{"formula": "GaMo2C MAX phase", "xc": "r2SCAN", "volume [Å³ per atom]": 13.2}
{"formula": "CuRh5", "sg": "P4/mmm, No. 123", "xc": "r2SCAN", "ratio of the second-greatest to the greatest of the three principal plasma energies": 1, "share of sunlight that a flat surface absorbs [%]": 18, "plasmonic quality −ε1/ε2 at 1064 nm": 0.96, "reflectance at 1064 nm [%]": 85, "contrast of the reflectance between polarisations at 1064 nm [points]": 0}
{"formula": "orthorhombic lanthanum orthotantalate", "case": "carriers: electrons", "xc": "HSE06 without spin-orbit coupling, at 300 K", "density-of-states mass of the electrons in HSE06 without spin-orbit coupling [mₑ]": 1.85}
{"formula": "YVO4", "sg": "I41/amd", "experimental value": "thermal conductivity 9.5 W/(m K) (single crystal, along c, undoped, approximate literature average)", "xc": "Boltzmann equation in r2SCAN", "share of the lattice thermal conductivity that is tunnelling between modes at 300 K by the Boltzmann equation in r2SCAN [%]": 5.00, "ratio of the best direction's lattice thermal conductivity to the worst's at 300 K by the Boltzmann equation in r2SCAN": 1.42, "lattice thermal conductivity in its worst direction at 300 K by the Boltzmann equation in r2SCAN [W/(m K)]": 8.07, "mean width of the phonons, as a share of their frequency, at 300 K by the Boltzmann equation in r2SCAN [%]": 1.90, "mean lattice thermal conductivity in r2SCAN at 300 K [W/(m K)]": 9.2}
{"formula": "aluminium diboride", "sg": "P6/mmm, No. 191", "experimental value": "density 3.19 g/cm³ (hexagonal, X-ray)", "xc": "PBEsol", "density [g/cm³]": 3.18, "energy above competing phases [meV/atom]": 2, "states at Fermi level [per eV per atom]": 0.12}
{"formula": "IrBa3N3", "sg": "P6_3/m, No. 176", "xc": "r2SCAN", "volume [Å³ per atom]": 22.8}
{"formula": "Co8Zr3Mg(11-26) slab", "sg": "R3m, No. 160", "xc": "r2SCAN", "surface energy [J/m²]": 2.23}
{"formula": "ScMg8", "sg": "Cmcm", "case": "spin-orbit: if heavy", "xc": "r2SCAN", "resistivity at 300 K of a square wire 8 nm wide in r2SCAN, with any correction for spin-orbit coupling [μΩ cm]": 31.9}
{"formula": "Ti2Sc2O7", "sg": "Fd-3m, No. 227", "case": "gap: HSE06, wavelength: 365, pitch: 164, height: 292", "xc": "an index that was given by hand", "remark": "with an index that was given by hand", "efficiency of a flat lens's zone at 365 nm [%]": 76, "film's refractive index n at 365 nm": 2.31, "film's extinction coefficient k at 365 nm": 0.00}
{"formula": "chalcopyrite silver gallium ditelluride", "experimental value": "band gap 1.31 eV (chalcopyrite, 300 K, direct)", "xc": "an optimally tuned hybrid with spin-orbit coupling", "computed band gap [eV]": 1.16}
{"formula": "ordered Mg0.5Cd0.5SiP2", "sg": "I-4, No. 82", "case": "bands: hse06, direction: fastest, kelvin: 300, field: 100, length: 50, height: 0.19", "xc": "ensemble Monte Carlo (on r2SCAN's valleys corrected by HSE06, with an input set by hand)", "remark": "with an input chosen by hand", "electron mobility along the field by Monte Carlo [cm²/(V s)]": 530}
{"formula": "SnRhS", "sg": "P2_1/c, No. 14", "xc": "strained cells' levels (r2SCAN, without spin-orbit coupling)", "holes' deformation potential [eV]": 1.4}